BaBi2ZrO6 (R-3), at 3 GPa | r2SCAN | change in volume -4.293 %
Ta2CoRu5 (I4/mmm), at 3 GPa | r2SCAN | change in volume -1.003 %
rhombohedral strontium zinc oxide (SrZnO2) (R-3m, No. 166), at 6 GPa | HSE06 | change in volume -8.385 %
Sn3Se4Te2 (P3m1), at 3 GPa | r2SCAN+D3(BJ) | change in volume -7.974 %
Ge2Si3C2 (R3m), at 6 GPa | r2SCAN | change in volume -4.571 %
trigonal strontium bismuth oxide (SrBi2O6) (P-31m, No. 162), at 12 GPa | r2SCAN | change in volume -11.73 %
hexagonal intermetallic MgTi5 (P-6m2, No. 187), at 15 GPa | r2SCAN | change in volume -11.61 %
hexagonal TiClI3 (P6_3mc, No. 186), at 3 GPa | HSE06+D3 | change in volume -24.02 %
wurtzite AlP (P63mc), at 6 GPa | r2SCAN | change in volume -5.689 %
rhombohedral CO2 (R-3m, No. 166), at 6 GPa | HSE06+D3 | change in volume -27.64 %
trigonal In4NAs3 (P3m1, No. 156), at 4.5 GPa | r2SCAN | change in volume -5.870 %
Si5Ge3Sn2 (R3m), at 2 GPa | r2SCAN | change in volume -2.595 %
trigonal InGa3P2As2 (P3m1, No. 156), at 4 GPa | HSE06 | change in volume -4.747 %
W4S5Se3 (P3m1), at 1 GPa | r2SCAN+D3(BJ) | change in volume -2.019 %
tetragonal gallium aluminum arsenide (Ga2AlAs3) (I-4m2, No. 119), at 1 GPa | r2SCAN | change in volume -1.301 %
tetragonal platinum rhodium boride (PtRhB2) (I-4m2, No. 119), at 3 GPa | r2SCAN | change in volume -1.601 %
hexagonal titanium arsenide (TiAs) (P6_3/mmc, No. 194), at 2.5 GPa | r2SCAN | change in volume -1.884 %
rhombohedral In3Al4P4As3 (R3m, No. 160), at 2 GPa | HSE06 | change in volume -2.516 %
2H delafossite YCuO2, at 10 GPa | r2SCAN | change in volume -6.770 %
tetragonal GaPSe4 (P-42c, No. 112), at 1 GPa | HSE06+D3 | change in volume -6.635 %
trigonal SnSi6C (P3m1, No. 156), at 10 GPa | PBEsol | change in volume -9.315 %
trigonal In4P2AsSb (P3m1, No. 156), at 2 GPa | r2SCAN | change in volume -3.212 %
trigonal titanium platinum selenide (TiPt2Se6) (P-3m1, No. 164), at 6 GPa | r2SCAN+D3(BJ) | change in volume -10.47 %
chalcopyrite ZnSiAs2, at 0.5 GPa | r2SCAN | change in volume -0.634 %
tetragonal intermetallic Sc2RuNi (P4/mmm, No. 123), at 10 GPa | r2SCAN | change in volume -6.401 %
rhombohedral scandium sulfide (Sc2S3) (R-3, No. 148), at 1 GPa | r2SCAN | change in volume -1.452 %
trigonal HfSSe (P3m1, No. 156), at 0.5 GPa | r2SCAN+D3(BJ) | change in volume -1.618 %
rhombohedral ordered CdS0.8Se0.2 (R3m, No. 160), at 2 GPa | HSE06 | change in volume -3.194 %
tetragonal AlB2As3 (I-4m2, No. 119), at 2.5 GPa | r2SCAN | change in volume -2.137 %
Mg2CdO3 (P-3m1), at 6 GPa | r2SCAN | change in volume -3.424 %
skippenite (Bi2Se2Te) (R-3m), at 1.5 GPa | r2SCAN+D3(BJ) | change in volume -3.901 %
tetragonal intermetallic PdAuIn2 (P4/mmm, No. 123), at 15 GPa | r2SCAN | change in volume -9.910 %